RPBE predicts that rutile OsO2 has a total magnetic moment per atom of 0.00 μB per atom.

optB88-vdW predicts that skutterudite CeOs4P12 has a total magnetic moment per atom of 0.00 μB per atom.

DFT (PBE) gives magnesiochromite (MgCr2O4) (remark: in its own antiferromagnetic order) a total magnetic moment per atom of 0.00 μB per atom.

r2SCAN-L gives rutile-type CoF2 (remark: in its own antiferromagnetic order) a total magnetic moment per atom of 0.00 μB per atom.

RPBE gives B2 LuIr (space group Pm-3m) a total magnetic moment per atom of 0.00 μB per atom.

vdW-DF-cx predicts that rhombohedral TiF3 has a total magnetic moment per atom of 0.25 μB per atom.

revPBE predicts that orthorhombic CuGeO3 (remark: it relaxed far from the starting structure; in its own antiferromagnetic order) has a total magnetic moment per atom of 0.00 μB per atom.

rVV10 gives B2 TiNi a total magnetic moment per atom of 0.00 μB per atom.